Computed values

## MgSc2Au4In (R-3m, #166), (11-20) face, 11.7 Å thick film
SOGGA results
remark: doubtful: it includes the strain energy of another functional's geometry
surface energy γ: 1.24 J m⁻²

## HfVGa (P4/nmm, #129), (100) face, 3.7 Å thick film
HISS results
remark: doubtful: it includes the strain energy of another functional's geometry
surface energy γ: 2.33 J m⁻²

## Ti3Ir2Ge3 (P-62m, #189), (10-10) face, 18.3 Å thick film
r²SCAN+SOC results
surface energy γ: 2.11 J m⁻²

## TiNb2Mo6 (P-1, #2), (001) face, 15.1 Å thick film
r²SCAN results
surface energy γ: 3.02 J m⁻²

## LaRhSi2 (P21/m, #11), (100) face, 8.8 Å thick film
r²SCAN results
surface energy γ: 1.30 J m⁻²

## V6Mo2Mn (C2/m, #12), (010) face, 6.4 Å thick film
MACE-MPA-0 (machine-learned potential) results
surface energy γ: 2.59 J m⁻²

## Mg2Rh (P-62m, #189), (10-10) face, 12.9 Å thick film
PET-OMat-S (machine-learned potential) results
surface energy γ: 1.05 J m⁻²

## InMnVF6 (P312, #149), (11-20) face, 8.2 Å thick film
PET-OMat-S (machine-learned potential) results
surface energy γ: 0.43 J m⁻²

## BaCa (P4/nmm, #129), (110) face, 9.9 Å thick film
GGA-PBEsol results
surface energy γ: 0.43 J m⁻²

## Sn5SSe4 (C2/m, #12), (100) face, 18.1 Å thick film
r²SCAN results
remark: doubtful: the cells may differ in a second way, such as a distortion that only some of them made, so their differences needn't come from the stated change
surface energy γ: 0.18 J m⁻²

## MoIr2Co (I4/mmm, #139), (100) face, 5.7 Å thick film
r²SCAN results
surface energy γ: 3.27 J m⁻²

## Ru3ZnSi2 (P4/mmm, #123), (110) face, 8.2 Å thick film
PET-MAD-S 1.6 (machine-learned potential) results
surface energy γ: 2.12 J m⁻²

## HfZrSn (Pnma, #62), (100) face, 11.7 Å thick film
r²SCAN+SOC results
remark: doubtful: it includes the strain energy of another functional's geometry
surface energy γ: 1.72 J m⁻²

## Zn5SeTe4 (I-4m2), (100) surface, 6.4 Å film
HISS results
remark: doubtful: it includes the strain energy of another functional's geometry
surface energy γ: 0.35 J m⁻²

## Sc3Ir2Zn (P4/mmm, #123), (110) face, 9.0 Å thick film
r²SCAN results
surface energy γ: 1.69 J m⁻²

## CoPtCu (I4mm, #107), (100) face, 5.3 Å thick film
PET-OMat-S (machine-learned potential) results
surface energy γ: 1.80 J m⁻²